DFT results

r2SCAN+rVV10 run on Na3SbTe3 (P213), (100) surface finished: ionization energy = 4.9 eV
r2SCAN+rVV10 run on Te2SeO7 (Pmn21, orthorhombic), (010)-oriented surface finished: ionization energy = 8.4 eV
PBEsol run on double perovskite WMgBa2O6 (Fm-3m, cubic), (110)-oriented surface finished: ionization energy = 5.6 eV
r2SCAN run on monoclinic TaRbO3, (001)-oriented surface finished: ionization energy = 4.5 eV